DFT results

zinc-blende aluminum arsenide, Nb substitutional on Al by HSE06 => shortest Nb–As bond length, q = +2 2.48 angstrom, distance of the Nb atom from the lattice site, charge +2 0.10 angstrom, shortest Nb–As bond length, q = +1 2.52 angstrom, distance of the Nb atom from the lattice site, charge +1 0.09 angstrom, shortest Nb–As bond length, q = 0 2.54 angstrom, distance of the Nb atom from the lattice site, charge 0 0.06 angstrom
zinc-blende indium(III) arsenide, Nb substitutional on In by HSE06 => shortest Nb–As bond length, q = +2 2.48 angstrom, distance of the Nb atom from the lattice site, charge +2 0.08 angstrom